Computed values

GaAl2P2Sb (space group Imm2) | vdW-DF | direction-averaged hole mass mh (harmonic mean): 0.201 m₀ | VRH shear modulus G: 38.84 GPa | modulus of elasticity (Hill average): 95.98 GPa
TaNbO5 (space group P2/m), -0.5% biaxial strain in the (100) plane | DFT (PBE) | calculated energy gap: 2.77 eV